Simulation summary

scalar-relativistic LDA run on isolated neutral La–Re atom pair, lowest electronic state found, head-on collision, by centre-of-mass energy (remark: not checked against measurements) finished: distance of closest approach at 1000 eV = 0.759 Å, distance of closest approach at 3000 eV = 0.562 Å
scalar-relativistic ωB97M-V run on isolated neutral Tc–Re atom pair, lowest electronic state found, head-on collision, by centre-of-mass energy (remark: not checked against measurements; lacks spin-orbit coupling, which matters here) finished: distance of closest approach at 1 eV = 1.715 Å, distance of closest approach at 3 eV = 1.655 Å, distance of closest approach at 10 eV = 1.533 Å, distance of closest approach at 30 eV = 1.369 Å, distance of closest approach at 100 eV = 1.154 Å
scalar-relativistic LDA run on isolated neutral Lu–Pb atom pair, lowest electronic state found, head-on collision, by centre-of-mass energy (remark: not checked against measurements) finished: distance of closest approach at 300 eV = 1.018 Å, distance of closest approach at 1000 eV = 0.776 Å, distance of closest approach at 3000 eV = 0.586 Å